DFT results

Formula, Symmetry, System, Functional, Result, measured
GaMgSSb, "R3m, #160", using the CdGaSbS cell parameters, PBEsol, calculated smallest direct gap 0.840 eV, -
CuAu-ordered CuInS2, P-4m2, "+1.6% biaxial strain in the (001) plane, other dimensions held", GW (G0W0 from HSE06), calculated smallest direct gap 0.904 eV; median energy of the optical transitions 5.392 eV, "unstrained CuInS2 (chalcopyrite, I-42d): band gap = 1.5 eV (298 K)"